Calculated properties

Ru5Pt2 (010) surface in Immm, 7.6 Å slab / HSE06 / DOS near EF (about ±0.2 eV): 0.864 states/eV per atom
Ti2TaNi in P4/mmm / MACE-MPA-0 (machine-learned potential) (remark: doubtful: it relaxed to a cell whose proportions differ from the given one's by over 8%) / bulk modulus B: 153 GPa
MgInSnBi, (110) slab, thickness: approx. 7 Å, indexing: ordered cell, substitution: Cd for outermost In / PBEsol / average nearest-neighbor distance: 3.152 Å / z_max − z_min of the atomic positions: 4.769 Å / distance from a substituted site to the nearest host atom in the film: 3.193 Å
MgZn4Se4Te (010) surface in Imm2, 8.2 Å slab / HSEsol / VBM depth below vacuum: 6.05 eV